First-principles data

crystal; symmetry; case; theory; remark; result
GaInO4Zn; P2/m, no. 10; Hf–Li complex (Hf_{In}–Li_{Zn}), Ga and Zn ordered in rows, charge +1, spin 1/2, on the In site with 6 O at a mean 2.19 Å, about C1 symmetry; PBEsol on HSE06 geometries; -; "net spin on all the Ga atoms -0.01 electrons; net spin on all the Hf atoms 0.00 electrons; net spin on all the In atoms 0.00 electrons; net spin on all the Li atoms 0.00 electrons; net spin on all the O atoms 0.94 electrons; net spin on all the Zn atoms 0.07 electrons"
the reaction BH3* → BH2* + H* on Ru(0001) precovered with 11.8 O per nm²; -; 1.02 nm² cell; harmonic transition-state theory on r²SCAN+rVV10//rev-vdW-DF2; the same calculation in rev-vdW-DF2 missed its lab check on clean surfaces' barriers; "log10 of the forward rate constant in s⁻¹ (200 °C) 12.3; log10 of the forward rate constant in s⁻¹ (300 °C) 12.5; log10 of the forward rate constant in s⁻¹ (400 °C) 12.6; log10 of the backward rate constant in s⁻¹ (300 °C, per site at unit coverages) 11.6"
defect complex of an oxygen vacancy and an added hydrogen atom near the a-HfO2/a-Al2O3 heterointerface; -; 0.9 Å into the amorphous HfO2 from interface 1; TASK; "one site in one model; includes a wider rearrangement of the stack; its depth differs with its charge; the same calculation in HSE06 missed its lab check"; transition level above valence band of amorphous HfO2 (+1/-1) 4.10 eV
amorphous Ga-Zn oxide (Ga:Zn = 5:1); -; "O atom (bonded to 3 Ga; 2.19 Å from the defect) at an O vacancy (charge +2; the missing O was bonded to 2 Ga and 1 Zn; nearest metals Zn at 2.2 Å, Ga at 2.4 Å, Ga at 2.9 Å, Zn at 3.3 Å and Ga at 3.3 Å)"; HSE06 on r²SCAN geometries; "such values missed their lab check; a learned potential made the glass; includes a lasting rearrangement of the glass"; quadrupole coupling C_Q of ¹⁷O 4.23 MHz
amorphous SiO2 with 4.1 OH per nm²; -; "band of the rock of CH2 bonded to C and Si (mixed with the rock of CH2 bonded to two C; one mode per cell) at the reacting site after the step O-H* + O-Si(nPr)Cl2* → (O)2Si(nPr)Cl* + HCl (earlier: Si(nPr)Cl3 binds at O-H and loses Cl as HCl), 1.5 nm² cell"; DFT-PBEsol; "such values missed their lab check in r2SCAN+rVV10; one small patch, and a learned potential made the glass; the product may have lower forms; less sure, as it couples to atoms that were held"; harmonic wavenumber 649 cm-1
AlNTi2; P6_3/mmc, no. 194; vanadium dopant on a Ti site; optB86b-vdW on r²SCAN geometries; not checked against measurements; solution energy (against bulk V and bulk Ti) 0.82 eV
N_2O≡Si• dangling bond with added S, near the Si4O5N2/Si(001) interface; -; 4.1 Å into the amorphous Si4O5N2 from interface 1; hybrid DFT (HSE06); "one site in one model; the site was built around H, so may be tight; a lower structure may be missing; the passivant also bonds to other atoms; not checked against measurements"; "binding energy (positive if bound) relative to a free S atom (charge -1 before and after) 3.24 eV; binding energy (positive if bound) relative to a free S atom (Fermi level at mid-gap of Si) 2.49 eV; binding energy (positive if bound) relative to a free S atom (Fermi level at the CBM of Si) 3.06 eV"
rutile O2Sn; P4_2/mnm, no. 136; vanadium dopant on a Sn site, charge 0, spin 1/2, about D2h symmetry, nucleus: Sn with 6 O at 2.05 to 2.08 Å, 3.17 Å from the atom with the most spin, mean of 2 alike; hybrid DFT (HSE06); the isotropic part lacks core polarization; "principal ¹¹⁹Sn hyperfine value (smallest in size) -429 MHz; principal ¹¹⁹Sn hyperfine value (middle in size) -431 MHz; principal ¹¹⁹Sn hyperfine value (largest in size) -453 MHz"
3C-CSi; F-43m, no. 216; Pt dopant on a Si site, 3C polytype, charge +1, spin 1/2, about C1 symmetry, nucleus: Si with 4 C at 1.86 to 1.88 Å, 3.12 Å from the atom with the most spin; hybrid DFT (HSE06); the isotropic part lacks core polarization; "isotropic ²⁹Si hyperfine coupling a 12.9 MHz; axial ²⁹Si hyperfine coupling b (A∥ = a + 2b) 0.40 MHz"
aqueous conversion of [La(H2PO4)2(H2O)7]⁺ (tricapped trigonal prismatic, singlet, ligand bound by 2 phosphoryl O, protonated at phosphoryl O ×4) to [La(H2PO4)2(H2O)6]⁺ (square antiprismatic, singlet, ligand bound by 2 phosphoryl O, protonated at phosphoryl O ×4); -; "balanced by liquid water; ligand, in any protonation state: phosphate"; ωB97M-V/SMD//B3LYP-D4 with no outer waters; not checked against measurements; standard Gibbs energy change at 25 °C -6.3 kJ/mol
individual Sn atom on the (110) surface of W; -; -; r²SCAN+rVV10; this method missed its lab check on metal adatoms; adsorption energy from the free atom (negative if bound) -4.783 eV
amorphous In-Ga mixed oxide with a molar In-to-Ga ratio of 1:5; -; "Ga atom (bonded to 4 O; 2.97 Å from the defect) at interstitial H (charge -1; as H on metal; nearest metals Ga at 1.6 Å, Ga at 2.1 Å, In at 2.9 Å, Ga at 3.0 Å and Ga at 3.0 Å)"; DFT (r2SCAN); "such values missed their lab check; a learned potential made the glass; usually not the lowest form at this charge; the sign means little, as η is near 1"; "quadrupole coupling C_Q of ⁷¹Ga -10.7 MHz; field-gradient asymmetry η 0.97"
monoclinic O2Zr; -; Au dopant on a Zr site, net spin 1 μB at charge +2 and 0 μB at charge +1, in a metastable form at charge +1; DD-r²SCAN; "from an extrapolated curve; such values missed their lab check"; "relaxation energy (charge +2, from the geometry of charge +1) 1.13 eV; Huang Rhys factor (charge +2, from the geometry of charge +1) 28"
GaN; -; Mn–F complex (Mn_{Ga}–F_{i}), in its lowest form at each charge; DFT (r2SCAN); not checked against measurements; "transition level above valence band (0/-1) 1.04 eV; pressure coefficient of the transition level's height above the valence band (0/-1) 13 meV/GPa; pressure coefficient of the transition level's depth below the conduction band (0/-1) 23 meV/GPa"
Ta2AlC; P63/mmc; V on Al's site; DFT (r2SCAN); -; "magnetic moment of V 1.30 μB; relaxation volume 1.3 Å³; shortest V-Ta distance 2.86 Å; shortest V-Al distance 3.01 Å"
adsorbate-free Pt (111) facet; -; "C atom (in C12H9Co2O6; bonded to O and Co, and to Pt of the surface; one of 4 alike) of reacted dicobalt hexacarbonyl tert-butylacetylene (split into C12H9Co2O6 (on Pt) and H (on Pt)), coverage 0.94 per nm²"; RPBE ΔSCF on r²SCAN+rVV10 geometries; "its lab check passed, but had no case like this; other products may be lower"; core-level C 1s binding energy (from the Fermi level, calibrated to one measured line) 285.57 eV
the aqueous cleavage of the Si-Si bond of SiH2(SiH3)-SiH3 (a cluster model of silicon) by OH⁻; -; 1 further explicit water, etchant at 1 mol/L, associative path; ωB97M-V/C-PCM//B3LYP-D4; "this method missed its lab check; the vibrations don't confirm a saddle; with so few waters the separated reactants lie too high, so the etchant seems too reactive"; Gibbs energy of the first transition state relative to the separated reactants (Si-O forms, 25 °C) 20.7 kJ/mol
amorphous In-Ga-Zn oxide (In:Ga:Zn = 2:1:3); -; "O atom (bonded to 1 In and 3 Zn; 3.86 Å from the defect) at an O vacancy (charge 0; the missing O was bonded to 1 In and 2 Zn; nearest metals Zn at 1.2 Å, In at 1.8 Å, Zn at 2.5 Å, Zn at 3.3 Å and Zn at 3.3 Å)"; LAK on r²SCAN geometries; "such values missed their lab check; a learned potential made the glass"; quadrupole coupling C_Q of ¹⁷O -2.79 MHz
amorphous Ga-Zn mixed oxide with a molar Ga-to-Zn ratio of 1:1; -; "Ga atom (neighbours O at 1.79, 1.84, 1.85 and 1.90 Å; nearest metal Ga at 3.08 Å; 2.46 Å from the defect) at interstitial H (charge +1; as a hydroxyl; nearest metals Ga at 2.4 Å, Ga at 2.5 Å, Zn at 2.8 Å, Zn at 2.8 Å and Ga at 3.0 Å)"; DFT (r2SCAN); "not checked against measurements; a learned potential made the glass; without the cell's charged background, about 0.2 eV higher per unit of positive charge; with the core hole its sign may differ"; "initial-state Ga 1s binding-energy shift (relative to its element's mean in the defect-free film) 0.22 eV; initial-state Ga 1s binding-energy shift (relative to the same atom without the defect) 0.72 eV"
amorphous In-Zn mixed oxide with a molar In-to-Zn ratio of 1:3; -; "In atom (bonded to 5 O; 2.92 Å from the defect) at interstitial H (charge -1; as a hydroxyl; nearest metals Zn at 2.4 Å, Zn at 2.4 Å, Zn at 2.7 Å, Zn at 2.8 Å and Zn at 2.9 Å)"; DFT (r2SCAN); "not checked against measurements; a learned potential made the glass; it may ionize in a larger cell; metals trap two of the electrons, and in HSE06 such forms are almost never as stable as charge +1; includes a lasting rearrangement of the glass; without the cell's charged background, about 0.2 eV higher per unit of positive charge; with the core hole its sign may differ"; "initial-state In 1s binding-energy shift (relative to its element's mean in the defect-free film) 0.10 eV; initial-state In 1s binding-energy shift (relative to the same atom without the defect) -0.01 eV"
gaseous ZrCl(OMe); -; name: chloro(methoxo)zirconium; binary-encounter-Bethe (BEB) theory on G0W0 levels//ωB97X-D3(BJ); "not checked against measurements; a ground state's spin is unsure"; "peak total electron-impact ionization cross section 14.1 Å²; electron energy at the peak of the ionization cross section 69 eV"
hydroxyl-terminated hexagonal La2O3(0001) with a surface OH density of 10.0 nm⁻²; -; reaction OH* + MeOH → OMe* + H2O (surface group's replacement), 1.20 nm² cell; ωB97M-V//r²SCAN+rVV10; not checked against measurements; "adsorption energy before reaction (negative if bound) -1.03 eV; reaction energy (from the separated reactants to the separated products) -0.10 eV; reaction energy (from the separated reactants to the adsorbed products, before desorption) -0.42 eV; desorption energy of the gaseous product 0.33 eV"
fluorinated bixbyite Y2O3(111) with 3.1 F/nm²; -; reaction Y* + 3 F* + CH3OH(g) → Y vacancy + YF2(OCH3)(g) + HF(g) at a top Y atom (originally bonded to 3 O and 3 F), 1.94 nm² cell; HSE06-D3(BJ)//r²SCAN+rVV10; r2SCAN+rVV10 missed its lab check on which materials etch; overall reaction energy per atom removed 9.06 eV
gas-phase reaction TaCl4(NMe2) → TaHCl4 + MeN=CH2; -; -; transition-state theory on ωB97M-V//PBE0-D3(BJ); "not checked against measurements; the saddle lies below the separated products"; log10 of the high-pressure rate constant in s⁻¹ (400 °C) -0.8